Simulation summary

Q: What does rev-vdW-DF2 give for decomposition of adsorbed SiI(CH3)3 to adsorbed SiI(CH3)2 and adsorbed CH3 on the Mo(110) surface (remark: this method missed its lab check; the path may rise further; only an estimate, as no saddle converged; further bonds break past the saddle; the top lies below the separated reactants or products)?
A: The energy barrier for the surface reaction from the adsorbed initial state is 0.34 eV and the apparent activation energy relative to the gas-phase reactant is -0.80 eV.

Q: What does optB88-vdW//rev-vdW-DF2 give for the dissociation of adsorbed NHN into adsorbed NH and N on Ru(10-11) (remark: the same calculation in rev-vdW-DF2 missed its lab check)?
A: The energy barrier for the surface reaction from the adsorbed initial state is 0.47 eV.

Task: estimate the RPBE//rev-vdW-DF2 result for the reaction RhCp(CO)* → Rh(Cp)* + CO* on Rh(211).
Answer: energy barrier for the surface reaction from the adsorbed initial state 0.34 eV

Task: estimate the RPBE//rev-vdW-DF2 result for SiBr2* → SiBr* + Br* on the Si-terminated (10-11) surface of hexagonal MoSi2.
Answer: energy barrier for the surface reaction from the adsorbed initial state 0.17 eV and apparent activation energy relative to the gas-phase reactant -1.40 eV

Q: What does optB88-vdW//rev-vdW-DF2 give for the reaction Ir(EtCp)(cod)* → Ir(cod)* + (EtCp)* on Ir(111) precovered with 5.0 O per nm² (1.61 nm² cell, cod: 1,5-cyclooctadiene) (remark: the same calculation in rev-vdW-DF2 missed its lab check on clean surfaces' barriers; the saddle is mainly another motion than the bond's breaking)?
A: The energy barrier for the surface reaction from the adsorbed initial state is 0.96 eV.